Calculated properties

* Sr2HfTiO6 (P4/mmm): r²SCAN lattice parameter a 4.027 Å, cell parameter along the c axis 7.990 Å, ρ 6.376 g/cm^3, nearest-neighbor distance averaged over all atoms 2.138 Å
* rhombohedral Sn4S7Te (R3m), (0001) in-plane biaxial strain of -1%: GGA-PBEsol lattice parameter a 7.430 Å, cell parameter along the c axis 17.97 Å, ρ 4.795 g/cm^3, nearest-neighbor distance averaged over all atoms 2.596 Å, shortest Sn–X distance (X in the first shell) 2.566 Å, first-shell Sn bond distance (max.) 2.862 Å